MnP2O7 in P63/m by r2SCAN+U shifted to the HSE06 gap → n(E ⊥ c) at 589 nm 1.96, c-axis refractive index at 589 nm 1.88